DFT results

1. glassy (SiO2)0.81(Al2O3)0.125(Y2O3)0.065: r2SCAN+rVV10 (remark: a learned potential made the glass) harmonic c_V at 100 K 0.251 J g⁻¹ K⁻¹, harmonic c_V at 150 K 0.392 J g⁻¹ K⁻¹, harmonic c_V at 200 K 0.510 J g⁻¹ K⁻¹, harmonic c_V at 250 K 0.607 J g⁻¹ K⁻¹, harmonic c_V at 300 K 0.688 J g⁻¹ K⁻¹, harmonic c_V at 400 K 0.808 J g⁻¹ K⁻¹
2. amorphous Si51Ca49 oxynitride with 39% N: r2SCAN+rVV10 (remark: a learned potential made the glass) harmonic c_V at 500 K 0.889 J g⁻¹ K⁻¹, harmonic c_V at 600 K 0.933 J g⁻¹ K⁻¹
3. amorphous As32Se68: r2SCAN+rVV10 (remark: a learned potential made the glass) harmonic c_V at 100 K 0.227 J g⁻¹ K⁻¹, harmonic c_V at 150 K 0.268 J g⁻¹ K⁻¹, harmonic c_V at 200 K 0.289 J g⁻¹ K⁻¹, harmonic c_V at 250 K 0.299 J g⁻¹ K⁻¹, harmonic c_V at 300 K 0.306 J g⁻¹ K⁻¹, harmonic c_V at 400 K 0.312 J g⁻¹ K⁻¹
4. glassy In17Ge22Te61 (at.%): r2SCAN+rVV10 (remark: a learned potential made the glass) harmonic c_V at 500 K 0.218 J g⁻¹ K⁻¹, harmonic c_V at 600 K 0.219 J g⁻¹ K⁻¹
5. amorphous Ti57Ta23Pb12Si8 oxide: r2SCAN+rVV10 (remark: a learned potential made the glass) harmonic c_V at 500 K 0.509 J g⁻¹ K⁻¹, harmonic c_V at 600 K 0.529 J g⁻¹ K⁻¹
6. glassy Ga16Ge45Se39 (at.%): r2SCAN+rVV10 (remark: a learned potential made the glass) harmonic c_V at 100 K 0.223 J g⁻¹ K⁻¹, harmonic c_V at 150 K 0.272 J g⁻¹ K⁻¹, harmonic c_V at 200 K 0.296 J g⁻¹ K⁻¹, harmonic c_V at 250 K 0.309 J g⁻¹ K⁻¹, harmonic c_V at 300 K 0.316 J g⁻¹ K⁻¹, harmonic c_V at 400 K 0.324 J g⁻¹ K⁻¹
7. amorphous As42Ge18Te40: r2SCAN+rVV10 (remark: a learned potential made the glass) harmonic c_V at 100 K 0.191 J g⁻¹ K⁻¹, harmonic c_V at 150 K 0.223 J g⁻¹ K⁻¹, harmonic c_V at 200 K 0.238 J g⁻¹ K⁻¹, harmonic c_V at 250 K 0.246 J g⁻¹ K⁻¹, harmonic c_V at 300 K 0.250 J g⁻¹ K⁻¹, harmonic c_V at 400 K 0.255 J g⁻¹ K⁻¹
8. amorphous In41Sn36Al23 oxide: r2SCAN+rVV10 (remark: a learned potential made the glass) harmonic c_V at 500 K 0.483 J g⁻¹ K⁻¹, harmonic c_V at 600 K 0.500 J g⁻¹ K⁻¹
9. amorphous Co58B28W9Ta5: r²SCAN (remark: a learned potential made the glass) harmonic c_V at 500 K 0.369 J g⁻¹ K⁻¹, harmonic c_V at 600 K 0.377 J g⁻¹ K⁻¹
10. glassy Ge23Se53S24 (at.%): r2SCAN+rVV10 (remark: a learned potential made the glass) harmonic c_V at 500 K 0.365 J g⁻¹ K⁻¹, harmonic c_V at 600 K 0.369 J g⁻¹ K⁻¹
11. glassy (HfO2)0.621(Al2O3)0.242(SiO2)0.137: r2SCAN+rVV10 (remark: a learned potential made the glass) harmonic c_V at 500 K 0.456 J g⁻¹ K⁻¹, harmonic c_V at 600 K 0.476 J g⁻¹ K⁻¹
12. glassy Ge16As11Se73 (at.%): r2SCAN+rVV10 (remark: a learned potential made the glass) harmonic c_V at 500 K 0.315 J g⁻¹ K⁻¹, harmonic c_V at 600 K 0.317 J g⁻¹ K⁻¹
13. glassy Ge31Sb33S36 (at.%): r2SCAN+rVV10 (remark: a learned potential made the glass) harmonic c_V at 100 K 0.217 J g⁻¹ K⁻¹, harmonic c_V at 150 K 0.265 J g⁻¹ K⁻¹, harmonic c_V at 200 K 0.291 J g⁻¹ K⁻¹, harmonic c_V at 250 K 0.305 J g⁻¹ K⁻¹, harmonic c_V at 300 K 0.314 J g⁻¹ K⁻¹, harmonic c_V at 400 K 0.323 J g⁻¹ K⁻¹
14. glassy (SiO2)0.515(Y2O3)0.156(ZrO2)0.287(B2O3)0.042: r2SCAN+rVV10 (remark: a learned potential made the glass) harmonic c_V at 500 K 0.678 J g⁻¹ K⁻¹, harmonic c_V at 600 K 0.712 J g⁻¹ K⁻¹
15. glassy (TiO2)0.758(Bi2O3)0.242: r2SCAN+rVV10 (remark: a learned potential made the glass) harmonic c_V at 500 K 0.451 J g⁻¹ K⁻¹, harmonic c_V at 600 K 0.465 J g⁻¹ K⁻¹